DFT results

pristine molybdenum (110) substrate, surface Mo atom (bonded to 10 Mo, and to O of the adsorbate; level with the adsorbate-free surface's top heavy atom; one of 3 alike) beside intact adsorbed EtCOOH, coverage 0.89 per nm²
functional: r2SCAN+rVV10
shortest bond length Mo-Mo: 2.63 Å
longest bond length Mo-Mo: 3.17 Å
bond length Mo-O (to the adsorbate): 2.18 Å